With r²SCAN+rVV10 with HSE06 band edges, we obtain for a Pd(111) coating on CaMoO4(112) an n-type Schottky barrier height of 1.35 eV. With r²SCAN with HSE06 band edges, we obtain for Rh2Si on CdSe(0001) (remark: this method failed a lab check: a barrier's change between two contacts on one III–V crystal; this method failed a lab check: a barrier's change between two nitrides or other such compounds on Si or Ge) an n-type Schottky barrier height of -0.20 eV and a p-type Schottky barrier height of 1.62 eV. Calculations on YCu2/AlN(0001) with r²SCAN with HSE06 band edges (remark: this method failed its lab check) yield an n-type Schottky barrier height of 2.64 eV and a p-type Schottky barrier height of 2.97 eV. With r²SCAN+rVV10 with HSE06 band edges, we obtain for a Mo(110) coating on baddeleyite-structured ZrO2(111) an n-type Schottky barrier height of 1.14 eV. Calculations on ScPd2Ga on 6H-SiC(0001) with r²SCAN with HSE06 band edges (remark: this method failed its lab check) yield an n-type Schottky barrier height of 1.42 eV and a p-type Schottky barrier height of 1.49 eV. Calculations on a film of cubic TiC(100) on tetragonal HgCdTe2(001) [zincblende (100)] with r²SCAN+rVV10 with HSE06 band edges (remark: this method failed a lab check: a barrier's change between two metals on one substrate) yield an n-type Schottky barrier height of 0.15 eV and a p-type Schottky barrier height of 0.28 eV. With r²SCAN+rVV10 with HSE06 band edges, we obtain for a film of cubic Ta(100) on trigonal SiO2(01-11) (remark: this method failed a lab check: a barrier's change between two metals on one substrate) an n-type Schottky barrier height of 2.57 eV and a p-type Schottky barrier height of 5.29 eV. With r²SCAN with HSE06 band edges, we obtain for YPd3/CdTe(110) (remark: this method failed its lab check) an n-type Schottky barrier height of -0.14 eV and a p-type Schottky barrier height of 1.39 eV.